Calculated properties

With one-shot HSE06 on r2SCAN+rVV10 orbitals and geometries, we obtain for a slab model of the monoclinic ZrO2 (-111) surface (P21/c, free-standing, 5 cation layers) (with 1 adsorbed HF per face in a 44 Å² surface unit cell) (remark: not checked against measurements; sensitive to the arrangement of H) an ionization energy shift with respect to the bare film (referenced to the bulk band edge, average of both faces) of -0.41 eV. With one-shot HSE06 on r2SCAN+rVV10 orbitals and geometries, we obtain for an isolated slab with 8 metal-atom layers built from bulk ferroelectric Pca21 HfO2 in the (110) orientation (top and bottom surfaces each with 4 adsorbed H2O per 36 Å² cell, polar direction c) (remark: not checked against measurements; some molecules are loosely bound and turn easily; sensitive to the arrangement of H) an ionization energy shift with respect to the bare film (referenced to the bulk band edge, average of both faces) of 0.52 eV.